[AM05] Au2TiF6 in P-31m, #162: orientationally averaged effective hole mass (harmonic average) = 3.431 mₑ